Simulation summary

Compound; Symmetry; System; Functional; Remark; Result
LiYSe2; R-3m; -; HSE06@PBE; -; calculated lowest direct bandgap 3.688 eV
Ti2InB; P63/mmc; -; GGA-PBEsol; without LO-TO splitting; highest phonon wavenumber at q = 0 (without LO–TO splitting) 604 1/cm
villiaumite (sodium fluoride); -; -3% uniaxial strain along [110]; GGA-PBEsol; -; "directionally averaged hole effective mass (harmonic mean) 2.267 m_e; ΔE vs. the undeformed cell 2.741 meV per atom; uniaxial stress (+ tensile, − compressive) -2.341 GPa"
AlB3N4; P-43m; +3.38% shear strain between [110] and [001]; PW91; -; calculated energy band gap 3.5 eV